* a-SiO2 surface at a coverage of 4.1 OH/nm², band of the antisymmetric C-H stretch of CH3 bonded to C (2 modes per cell) at the reacting site after the step O-H* + (O)2Hf(NEtMe)2* → (O)3Hf(NEtMe)* + HNEtMe (earlier: Hf(NEtMe)4 binds at O-H and loses NEtMe as HNEtMe, then the grafted group loses NEtMe as HNEtMe to another O-H), slab model with a cell area of 1.5 nm²: DFT (PBEsol) (remark: such values missed their lab check in r2SCAN+rVV10; one small patch, and a learned potential made the glass; the product may have lower forms) intensity-weighted mean harmonic frequency 3036 1/cm